Calculated properties

Calculations on the reaction Ir(C2H4)2(Cp)* → Ir(C2H4)2* + (Cp)* on Ir(111) precovered with 7.4 O per nm² (slab cell with a surface area of 1.61 nm²) with RPBE//rev-vdW-DF2 (remark: the barrier may be far too high, as the path may not begin at the reactant's lowest pose; any barrier to entering the layer is left out; DFT didn't follow the whole path) yield a transition-state energy relative to the gas-phase reactant of 1.86 eV. Calculations on *MoF5 → *MoF4 + *F on CO*-precovered Mo(110), 10.7 CO* nm⁻² (slab cell with a surface area of 1.12 nm²) with r2SCAN+rVV10//rev-vdW-DF2 (remark: the same calculation in rev-vdW-DF2 missed its lab check on clean surfaces' barriers; any barrier to entering the layer is left out) yield a transition-state energy relative to the gas-phase reactant of -1.40 eV. Calculations on HCOOH* → HCO* + OH* on rhodium(111) with a preadsorbed acac layer of 1.9 acac per nm² (1.57 nm² cell, acac: acetylacetonate) with rev-vdW-DF2 (remark: this method missed its lab check on clean surfaces' barriers; any barrier to entering the layer is left out) yield a transition-state energy relative to the gas-phase reactant of -0.42 eV. Calculations on H abstraction from adsorbed Ru(acac)3, giving Ru(CH3C(O)CHC(CH2)O)(acac)2* and H*, on ruthenium(10-15) bearing an H precoverage of 8.9 nm⁻² (1.69 nm² cell, acac: acetylacetonate) with RPBE//rev-vdW-DF2 yield a transition-state energy relative to the gas-phase reactant of 1.18 eV and a change in transition-state energy from the clean surface, with both energies relative to the gas of 1.90 eV. With r2SCAN+rVV10//rev-vdW-DF2, we obtain for H loss from adsorbed Ni(CH2CHCH2)2 to give Ni(CH2CHCH2)(CH2CHCH)* and H* on the Al/Ni termination of NiAl(110) after preadsorption of 2.1 CH2CHCH2/nm² (slab cell with a surface area of 0.94 nm²) (remark: the same calculation in rev-vdW-DF2 missed its lab check on clean surfaces' barriers; any barrier to entering the layer is left out) a transition-state energy relative to the gas-phase reactant of -0.10 eV. Calculations on the reaction Co(acac)2* → Co(CH3C(O)CHC(CH2)O)(acac)* + H* on Co/Si-terminated CoSi(100) precovered with 14.1 Si per nm² (1.56 nm² cell, acac: acetylacetonate) with r2SCAN+rVV10//rev-vdW-DF2 (remark: the same calculation in rev-vdW-DF2 missed its lab check on clean surfaces' barriers; the surface itself rearranges; the slab's lower magnetic state isn't used; may be bound too weakly, as this method favours another spin) yield a transition-state energy relative to the gas-phase reactant of -0.89 eV and a change in transition-state energy from the clean surface, with both energies relative to the gas of 1.37 eV. With RPBE//rev-vdW-DF2, we obtain for SiH2I2* dissociation to SiH2I* + I* over Si-precovered, Si-terminated tetragonal WSi2(112) (14.5 adatoms/nm²) (slab cell with a surface area of 1.24 nm²) (remark: the barrier may be far too high, as the path may not begin at the reactant's lowest pose; the search may have missed a lower arrangement of the layer) a transition-state energy relative to the gas-phase reactant of 0.38 eV and a change in transition-state energy from the clean surface, with both energies relative to the gas of -0.13 eV. Calculations on the elementary step TaBr5* → TaBr4* + Br* on TaSi2(10-12) (Si termination) with CH3 pre-adsorbed at 6.5 per nm² (slab cell with a surface area of 1.53 nm²) with optB88-vdW//rev-vdW-DF2 (remark: the same calculation in rev-vdW-DF2 missed its lab check on clean surfaces' barriers; the saddle has no imaginary mode on a rigid slab; the surface itself rearranges; the layer rearranges into a higher form than its reference, and a lower one may exist; getting through the layer probably has a higher barrier) yield a transition-state energy relative to the gas-phase reactant of -0.33 eV. Calculations on the reaction SiH2Cl2* → SiH2Cl* + Cl* on Si-terminated CoSi2(111) precovered with 2.7 Me-amd per nm² (1.49 nm² cell, Me-amd: N,N'-dimethylacetamidinate) with optB88-vdW//rev-vdW-DF2 (remark: the same calculation in rev-vdW-DF2 missed its lab check on clean surfaces' barriers; the layer has a lower arrangement that the search missed; the barrier may be too low, as DFT didn't follow the whole path; any barrier to entering the layer is left out) yield a transition-state energy relative to the gas-phase reactant of -0.82 eV.